First-principles data

With rev-vdW-DF2, we obtain for SiHCl3* → SiCl3* + H* on F-precovered, Si-terminated TaSi2(10-12) (15.7 F/nm²) (1.53 nm² cell) (remark: this method missed its lab check on clean surfaces' barriers; the layer has a lower arrangement that the search missed; the surface itself rearranges; counts from the reactant's rearranged layer; the top may be too high, as its layer is in a higher form than the reactant's; the search may have missed a lower arrangement of the layer; may include a further rebuilding of the surface) a TS energy vs. gas-phase reactant of 1.67 eV.
Calculations on a surface In atom (bonded to 3 As, and to O of the adsorbate; 0.5 Å below the adsorbate-free surface's top heavy atom) beside intact adsorbed O2 on clean In0.5Ga0.5As(110) (coverage 0.69 per nm²) with HSE06 ΔSCF on r2SCAN+rVV10 geometries (remark: its lab check passed, but had no case like this; the alloy is an ordered stand-in; a bond of the surface opens) yield a binding energy offset of the indium 3d5/2 photoemission peak from the substrate's own peak of 0.28 eV.
Calculations on Tc on Hf's site in monoclinic HfO2 in P21/c (charge -2, spin 1/2, about C1 symmetry, nucleus: O with 2 Hf at 1.98 to 2.08 Å and 1 Tc at 2.08 Å, 2.08 Å from the atom with the most spin) with PBEsol on HSE06 geometries yield a ¹⁷O hyperfine coupling (Axx + Ayy + Azz)/3 of 0.88 MHz, a ¹⁷O dipolar hyperfine coupling T (A∥ = a_iso + 2T) of -3.11 MHz, a CQ(¹⁷O) of -1.90 MHz and a Voronoi atomic spin population ρ of 0.028 electrons.
Calculations on the (Ti(Al) + Sc(Al)) complex in aluminium nitride (charge 0, spin 1/2, about Cs symmetry, nucleus: Al with 4 N at 1.88 to 1.91 Å, 2.98 Å from the atom with the most spin, mean of 2 alike) with r2SCAN on HSE06 geometries yield a Voronoi atomic spin population ρ of 0.003 electrons.
With r2SCAN molecular dynamics, we obtain for the recoil ejection of ZnF from the surface of fluorine-modified wurtzite ZnO(10-10) (formerly bare, O substituted by 2 F, 4.5 per nm²) (kick along the outward normal to the group ZnF as a whole with ligands that it shared with its neighbours, which has 1 Zn-O, 4 Zn-F and 1 F-Zn bonds to the surface and whose Zn lies 0.88 Å below the highest atom, 1.34 nm² cell at 0 K) (remark: not checked against measurements; may be off, as the trajectory didn't conserve energy well; it passes close to another atom; the threshold for a recoil of one of its atoms alone could be quite different) a recoil ejection threshold for Zn leaving as ZnF2 of 6.88 eV.
With RPBE, we obtain for one adsorbed manganese atom at a step with a triangular microfacet (B type) on the (111) surface of rhodium a ΔE(terrace → step foot) of -0.621 eV.
With DFT (PBEsol), we obtain for Na-Ga co-doped h-BN-like ZnO (8.33% Na, 8.33% Ga of cation sites), constrained to be planar (stress-free, one quasi-random Zn40Na4Ga4O48 cell) (remark: not checked against measurements) a ΔE vs. wurtzite (B4) of 83.0 meV per formula unit.
Calculations on the reaction OH* + MeOH → OMe* + H2O (surface group's replacement) on OH-terminated anatase TiO2(001) with 4.7 terminal OH groups per nm² (1.28 nm² cell) with r2SCAN+rVV10 yield a QTAIM (Bader) charge of the reacting Ti atom at the transition state of 2.33 e and a QTAIM (Bader) charge of the reacting H atom at the transition state of 0.65 e.
With r2SCAN+rVV10, we obtain for the reaction SiH4(g) → SiH3* + H* (dissociative adsorption; SiH3 goes to the P atom and H to the In atom) at two top atoms that face each other across a trough (bare In and bare P) on adsorbate-free InP(110) (1.47 nm² cell) an out-of-plane dipole moment change per cell from the starting surface to the transition state (outward positive) of 0.04 e Å and a change in the outward cell dipole on forming the adsorbed products, relative to the surface before the step of 0.04 e Å.
Calculations on an ordered monolayer of the alcohol C4H10O (R-OH → RO* + H*, R = butyl, H* on a surface anion) on bare hex-La2O3(0001) with BEEF-vdW on rev-vdW-DF2 geometries (remark: not checked against measurements; a small difference, which magnifies errors; at one density or more, includes a rearrangement of the surface) yield a reaction energy per additional molecule as coverage goes from 2.99 to 3.74 nm⁻² (negative if favourable) of -1.3 eV and a reaction energy per additional molecule as coverage goes from 3.74 to 4.99 nm⁻² (negative if favourable) of -0.7 eV.
Calculations on an adlayer of vtms on Al/Cu-terminated θ-CuAl2(101) (1.88 nm² cell, vtms: vinyltrimethylsilane, SiC5H12) with r2SCAN+rVV10//rev-vdW-DF2 (remark: not checked against measurements; the surface itself rearranges) yield an adsorption energy per adsorbate averaged over the adlayer, 3.2 per square nanometre, negative if bound of -0.80 eV.
With r2SCAN+rVV10, we obtain for a Zr atom (in Cl3Zr; bonded to 3 Cl, and to 3 O of the surface) of reacted ZrCl4 (split into Cl3Zr (on In and O) and Cl (on In)) on clean In2O3(111) (bixbyite, space group Ia-3) (coverage 0.56 per nm²) (remark: other products may be lower) a d_min(Zr–Cl) of 2.34 Å, a longest Zr–Cl bond length of 2.63 Å, a min. Zr-O bond length (to surface) of 2.04 Å, a d_max(Zr–O_surf) of 2.34 Å and a perpendicular height above the outermost heavy atom of the adsorbate-free substrate of 1.0 Å.